When the reaction Si3H8(g) → SiH(SiH3)2* + H* (dissociative adsorption) at two neighbouring atoms of a step's edge (bare Si and bare Si) on otherwise hydrogen-covered silicon (001)-(2×1) surface with SB steps in the nonrebonded configuration (4.73 nm² cell) is calculated with transition-state theory on RPBE//r2SCAN+rVV10 (remark: r2SCAN+rVV10 missed its lab check on barriers; a spin crossing wasn't calculated; its electronic state is in doubt), the log10 of the rate in s⁻¹ per unoccupied site for gas-phase reactant at 1 Torr crossing the barrier at 400 °C is -3.7, the log10 of the rate in s⁻¹ per unoccupied site for gas-phase reactant at 1 Torr crossing the barrier at 600 °C is -2.3, the log10 of the rate in s⁻¹ per unoccupied site for gas-phase reactant at 1 Torr crossing the barrier at 800 °C is -1.4 and the log10 of the rate in s⁻¹ per unoccupied site for gas-phase reactant at 1 Torr crossing the barrier at 1000 °C is -0.8. We ran harmonic transition-state theory on RPBE//rev-vdW-DF2 on the reaction Cu(CH3N(CH2)CH2CH(CH3)O)(dmap)* → Cu(dmap)* + CH3N(CH2)CH2CH(CH3)O* on Al/Cu-terminated θ-CuAl2(101) (dmap: 1-dimethylamino-2-propoxide) (remark: the surface itself rearranges; no saddle was found on the path) and found that its log10 of the site-normalized backward rate constant in s⁻¹ at unit coverages, 300 °C is 3.2. We ran DFT (r2SCAN) on interstitial Zn near the interface in model 2 of a-SiO2 on a-InGaZnO4 (0.7 Å into the amorphous SiO2 from interface 1, bonded to 4 O at charge +2, bonded to 4 O at charge 0, Fermi level at the VBM of amorphous InGaZnO4, against hcp Zn) (remark: one site in one model; includes a wider rearrangement of the stack; not checked against measurements) and found that its E_form(q = +2) is -4.01 eV and its E_form(q = 0) is -0.27 eV. We ran r2SCAN molecular dynamics on the recoil ejection of Hf from the surface of monoclinic HfO2(-111), initially bare, with O replaced by 2 Cl at 3.1 per nm² (kick along the outward normal to the Hf atom, which has 4 Hf-O and 2 Hf-Cl bonds to the surface and lies 2.33 Å below the highest atom, 1.31 nm² cell at 0 K, one trajectory after a recoil of 21.91 eV) (remark: may be off, as the trajectory didn't conserve energy well) and found that its increase in potential energy at t = 123.71 fs is 12.69 eV, its increase in potential energy at t = 193.58 fs is 14.41 eV, its increase in potential energy at t = 243.68 fs is 13.60 eV, its increase in potential energy at t = 284.27 fs is 14.57 eV and its increase in potential energy at t = 380.06 fs is 13.76 eV. When an additional Ti atom in porous low-k organosilicate (SiCOH) containing two CH3 groups for every three Si (Fermi level at mid-gap) is calculated with PBEsol on r2SCAN geometries (remark: not checked against measurements; the glass is a bond-switching model; a higher charge may be more stable), the energetically favoured charge state is 1 e. We ran RPBE on rescaled r2SCAN geometries on an extra N atom in amorphous Ta50C25N25 (in one cell, at the most stable site, with nearby atoms Ta 2.00, Ta 2.11, Ta 2.24, Ta 2.35, Ta 2.37 Å away, without zero-point energy) (remark: not checked against measurements; a most stable site has a host atom moved to another place, and a lower one may have been missed; a learned potential made the glass) and found that its dissolution energy per atom from gaseous N2 at the most stable site is -1.12 eV. When a regular Hf–O bond near the HfO2/GaN(0001) interface (1.4 Å into the amorphous HfO2 from interface 1, the Ga face, (0001), of GaN against HfO2, total charge 0, reaction: among the atoms of Hf-O + H2, a step that breaks H-H and forms O-H, Hf-H and Hf-H) is calculated with DFT (r2SCAN) (remark: one path at one site in one model; a more direct path may be much lower; not checked against measurements), the apparent reaction barrier measured from the isolated neutral site and gaseous H2 is 2.14 eV. When the reaction OMe* + H* → MeOH (ligand's removal by adsorbed hydrogen; following MeOH → OMe* + H*) on clean Co(0001) (0.84 nm² cell) is calculated with r2SCAN+rVV10, the ZPE(TS) − ZPE(initial state of the path) is -0.09 eV and the zero-point energy correction to the reaction energy to the separated products is 0.07 eV. When H interstitial near the Si(111) interface with Si3N4 (0.6 Å into the amorphous Si3N4 from interface 1, bonded to 1 N at charge +1, bonded to 1 Si at charge -1, Fermi level at the VBM of Si, against H2 molecules) is calculated with hybrid DFT (HSE06) (remark: one site in one model; its rebonding leaves an atom further out short of a bond; not checked against measurements), the E_form(q = 0) is 1.60 eV. When a Ga atom (bonded to 4 O; 3.91 Å from the defect) at an O vacancy (charge 0; the missing O was bonded to 1 In, 1 Ga and 2 Zn; nearest metals In at 1.5 Å, Zn at 1.8 Å, Ga at 2.0 Å, Zn at 2.5 Å and Ga at 3.6 Å) in amorphous In-Ga-Zn-O (In:Ga:Zn = 1:3:2) is calculated with DFT (r2SCAN) (remark: not checked against measurements; a learned potential made the glass; with the core hole its sign may differ), the Ga 1s XPS binding energy shift (initial-state approximation) referenced to the mean of all Ga sites in the defect-free film is -0.43 eV and the initial-state contribution to the Ga 1s binding energy shift, referenced to the same atom with no defect present is 0.35 eV. When the reaction NiCl* → Ni* + Cl* on Si-terminated NiSi2(111) precovered with 15.6 Ni per nm² (1.15 nm² cell) is calculated with RPBE//rev-vdW-DF2 (remark: the saddle has no imaginary mode on a rigid slab; the clean surface was searched harder than the layer), the TS energy shift, covered minus clean surface, gas-referenced is 0.20 eV. When dissolved Ir in titanium diboride (P6/mmm) (rich limits set by the pure elements or spontaneous vacancies, ignoring other compounds) is calculated with DFT (r2SCAN) (remark: this method missed its lab check; may not be converged with the cell's size; this route is in doubt), the Q (V_Ti mechanism, equilibrium, Ti-rich, from the most stable site) is 10.59 eV and the equilibrium Ea for Ti-vacancy-assisted diffusion from the ground-state site, B-rich is 6.51 eV. When substitutional Rh on the Mg site in Zn7MgSe8 (F-43m) (an ordered alloy) is calculated with r2SCAN with HSE06 band edges, the lowest stable charge state is -1 e. When the band of the Ti-Cl stretch of Cl bonded to Mo and Ti (one mode per cell) at the reacting site after the step TiCl2* → TiCl* + Cl* (earlier: TiCl4 dissociates at its bond to Cl, then the fragment gives Cl to the face) on bare Mo(110) (1.1 nm² cell) is calculated with DFT (PBEsol) (remark: such values missed their lab check in r2SCAN+rVV10; the product may have lower forms), the vibrational frequency in the harmonic approximation is 334 cm-1. When moly disilicide (P6222) (C40 structure) is calculated with DFT (r2SCAN) (remark: treated as a metal, though r2SCAN gives it a small gap), the cell parameter a is 4.584 angstrom and the c is 6.577 angstrom. When one Ne atom in amorphous ZrSiO4 network (at one cell's lowest site, centred 2.48 Å from the nearest atom of the undisturbed glass, closest contact Ne to O 2.60 Å) is calculated with r2SCAN on r2SCAN+rVV10 geometries (remark: not checked against measurements; a learned potential made the glass), the E_sol (vs. free gas, < 0 if bound) is 0.09 eV. We ran DFT (r2SCAN) on As on Al's site at the As core of the 90° Shockley partial in aluminium arsenide (F-43m) (Burgers vector 1/6⟨112⟩, line along ⟨110⟩, glide plane (111), core structure: glide set, with the double-period reconstruction, one defect per 16.1 Å of line) (remark: this method missed its lab check in Si) and found that its defect–dislocation binding energy at midgap EF, q = 0 at the core and q = +1 in the bulk, positive for attraction is 1.02 eV and its binding energy to the dislocation in charge state 0 (positive = attractive) is 0.98 eV. When the band of the symmetric W-F stretch of F bonded to Ru and W (one mode per cell) at the reacting site before the step WF5* → WF4* + F* (earlier: WF6 dissociates at its bond to F) on clean Ru(0001) (1.0 nm² cell) is calculated with r2SCAN+rVV10, the average interatomic distance in the bonds that stretch is 1.971 angstrom and the Cartesian spring constant between the bonded atoms along the internuclear axis is 12.7 eV/Å². When an In atom (neighbours O at 2.04, 2.10, 2.10 and 2.23 Å; H at 1.89 Å; nearest metal In at 3.14 Å; 1.89 Å from the defect) at an O vacancy holding one H (charge +1; as H on metal; the missing O was bonded to 4 In; nearest metals In at 2.0 Å, In at 2.2 Å, In at 2.2 Å, In at 2.3 Å and Ga at 3.3 Å) in amorphous In-Ga-Zn-O (In:Ga:Zn = 3:2:1) is calculated with HSE06 on r2SCAN geometries (remark: such values missed their lab check, which had only other elements; a learned potential made the glass), the ¹¹⁵In NMR quadrupolar coupling parameter C_Q is 177 MHz and the electric-field-gradient (EFG) asymmetry η is 0.66. We ran r2SCAN with HSE06 band edges on substitutional Y on the Al site in luzonite AlGa3As4 (an ordered alloy) and found that its only stable charge state is 0.00 e. When the reaction CH3CH(CH3)NCHCNCH(CH3)CH3* → CH3CH(CH3)NCHCNC(CH3)CH3* + H* on Co/Si-terminated CoSi2(110) is calculated with harmonic transition-state theory on r2SCAN+rVV10//rev-vdW-DF2 (remark: the same calculation in rev-vdW-DF2 missed its lab check on barriers), the 200 °C forward rate constant, log10(k/s⁻¹) is 2.9, the 300 °C forward rate constant, log10(k/s⁻¹) is 4.6, the 400 °C forward rate constant, log10(k/s⁻¹) is 5.8 and the log10 of the site-normalized backward rate constant in s⁻¹ at unit coverages, 300 °C is 6.5. We ran DFT (r2SCAN) on an O vacancy complexed with added hydrogen near the interface of a HfO2 film with its Si(001) substrate (1.1 Å into the amorphous HfO2 from interface 1, the upper (001) face of Si against HfO2) (remark: one site in one model; one charge is only metastable; includes a wider rearrangement of the stack; its depth differs with its charge; the same calculation in HSE06 missed its lab check) and found that its ε(+1/-1) − E_VBM, Si is 0.79 eV. We ran HSE06 ΔSCF on r2SCAN geometries on an In atom (with a share of the trapped electrons; neighbours O at 2.08, 2.16 and 2.24 Å; nearest metal Zn at 2.68 Å; 1.25 Å from the defect) at an O vacancy (charge 0; the missing O was bonded to 2 In and 2 Zn; nearest metals In at 1.2 Å, Zn at 2.0 Å, In at 2.5 Å, Zn at 2.7 Å and Zn at 3.6 Å) in amorphous InZnO_x (In/Zn = 1/5) (remark: not checked against measurements; a learned potential made the glass) and found that its EB(In 3d) − ⟨EB(In 3d, defect-free film)⟩ is -0.35 eV. When the first transition state in the aqueous cleavage of the Si-As bond of SiF3-AsH2 (a cluster model of arsenic-doped silicon) by HF (3 further explicit waters, etchant at 1 mol/L, associative path; at this point: Si-F forms and H transfer) is calculated with ωB97M-V/SMD//B3LYP-D4, the Wiberg bond index of the Si–As bond to the leaving group is 0.98, the q_IAO(central Si) is 1.72 e, the IAO-derived partial atomic charge on the As being displaced is -0.03 e and the Si-F Wiberg bond order (forming bond) is 0.14. When Si-site-doped SiGe (F-43m) with 3.7×10²⁰ V atoms per cm³ (1.56% of that sublattice) (ordered alloy, periodic array of neutral dopants, at the undoped r2SCAN lattice, no spin-orbit coupling) is calculated with DFT (r2SCAN) (remark: not checked against measurements), the doping-induced valence band edge shift (aligned at the host cores) is -0.026 eV, the Bloch spectral weight of the VB edge is 93 %, the percentage contribution of vanadium to the valence band maximum (VBM) is 6.2 %, the minority-minus-majority spin splitting of the valence band maximum (VBM) is 0.067 eV, the change in CBM energy due to doping, with the host atom cores as reference is 0.027 eV and the CBM spectral weight is 91 %. We ran DFT (r2SCAN) on a Ga atom (bonded to 4 O; 3.51 Å from the defect) at interstitial H (charge -1; as a hydroxyl; nearest metals Zn at 2.3 Å, Ga at 2.5 Å, Ga at 3.1 Å, Zn at 3.4 Å and Ga at 3.4 Å) in amorphous GaZnO_x (Ga/Zn = 2/1) (remark: such values missed their lab check; a learned potential made the glass; metals trap two of the electrons) and found that its nuclear quadrupole coupling constant C_Q of ⁷¹Ga is 16.5 MHz and its electric-field-gradient (EFG) asymmetry η is 0.59. When a pair made of a vacant Al site and substitutional N on the O site in rhombohedral lanthanum aluminium oxide (charge +2) is calculated with DFT (r2SCAN) (remark: such values missed their lab check), the O 1s binding-energy shift from the defect-free crystal in the initial-state approximation (average of 2 atoms 1.7 Å from the defect center) is 4.11 eV, the initial-state O 1s core-level shift ΔEB with respect to the perfect crystal for the atom at 2.5 Å from the defect centre is -0.42 eV, the initial-state O 1s core-level shift ΔEB with respect to the perfect crystal for the atom at 2.6 Å from the defect centre is -0.48 eV, the O 1s binding-energy shift from the defect-free crystal in the initial-state approximation (average of 2 atoms 2.8 Å from the defect center) is 0.49 eV, the O 1s binding-energy shift from the defect-free crystal in the initial-state approximation (average of 2 atoms 3.1 Å from the defect center) is 0.56 eV and the initial-state O 1s core-level shift ΔEB with respect to the perfect crystal for the atom at 3.3 Å from the defect centre is -0.42 eV. When substitutional Sb on the Be site in wurtzite beryllium monoxide (P63mc) (charge +3, no free-carrier scattering, 1e20 defects/cm³, averaged over directions) is calculated with r2SCAN + T-matrix and Boltzmann transport (remark: this method missed its lab check on dopants that give free carriers; its structure depends on the supercell's size), the κ_lat at 300 K with the defects modeled as pure mass disorder is 183 W/m·K. When the aqueous oxidation of the Si-H bond of Si-H at a corner of a ten-atom cage cut from silicon and capped with H, as on a (111) face (a cluster model of silicon) by ClO⁻ (3 further explicit waters, etchant at 1 mol/L, multistep oxidation) is calculated with LC-ωPBE-D3(BJ)/SMD//B3LYP-D4 (remark: this method missed its lab check; the change with temperature is unreliable; only the oxidant's O transfer was searched, and its Cl transfer may be much faster), the log10 of the Eyring rate constant per bond (s⁻¹) at 80 °C and 1 M etchant is -6.9. We ran LAK on r2SCAN geometries on a metal with a share of the trapped electrons at an O vacancy (charge 0) in amorphous In-Ga-Zn-O (In:Ga:Zn = 2:1:1) (remark: such values missed their lab check; a learned potential made the glass; some sites may ionize in a larger cell) and found that its absolute ⁶⁷Zn C_Q (mean of 6 sites where that metal is Zn) is 23.0 MHz, its minimum magnitude of the ⁶⁷Zn quadrupolar coupling constant C_Q over 6 sites where that atom is Zn is 15.8 MHz, its ⁶⁷Zn NMR quadrupolar coupling magnitude abs(C_Q), highest of 6 Zn sites is 45.9 MHz, its 1σ dispersion in the magnitude of C_Q (e²qQ/h) for ⁶⁷Zn over 6 zinc sites is 11.7 MHz, its magnitude of the ⁷¹Ga quadrupole coupling constant C_Q, averaged over 21 sites where the metal is Ga is 20.1 MHz and its smallest absolute ⁷¹Ga NQCC (C_Q) across 21 sites where that atom is Ga is 10.9 MHz. We ran DFT (r2SCAN) on a Ga atom (bonded to 4 O; 3.58 Å from the defect) at interstitial H (charge -1; as a hydroxyl; nearest metals Ga at 2.4 Å, Ga at 2.8 Å, Zn at 2.8 Å, In at 2.9 Å and In at 3.1 Å) in amorphous In-Ga-Zn oxide (In:Ga:Zn = 2:3:1) (remark: not checked against measurements; a learned potential made the glass; it may ionize in a larger cell; metals trap two of the electrons, and in HSE06 such forms are almost never as stable as charge +1; includes a lasting rearrangement of the glass; without the cell's charged background, about 0.2 eV higher per unit of positive charge; with the core hole its sign may differ) and found that its Ga 1s XPS binding energy shift (initial-state approximation) referenced to the mean of all Ga sites in the defect-free film is -0.01 eV and its initial-state contribution to the Ga 1s binding energy shift, referenced to the same atom with no defect present is -0.10 eV. We ran hybrid DFT (HSE06) on a pair made of substitutional Y on the Al site and substitutional Mg on the Al site in aluminium nitride (in its lowest form at each charge) (remark: not checked against measurements) and found that its (0/-1) charge transition level above the VBM at -1.5% hydrostatic volume change is 0.978 eV, its (0/-1) charge transition level above the VBM at +1.5% hydrostatic volume change is 0.941 eV, its CTL (0/-1) referenced to the valence band edge, -2% in-plane biaxial strain on (001) is 1.153 eV, its CTL (0/-1) referenced to the valence band edge, +2% in-plane biaxial strain on (001) is 0.777 eV, its (0/-1) charge transition level above the VBM at -1% strain under uniaxial stress along [100], most favorable defect orientation is 1.001 eV and its (0/-1) charge transition level above the VBM at +1% strain under uniaxial stress along [100], most favorable defect orientation is 0.920 eV.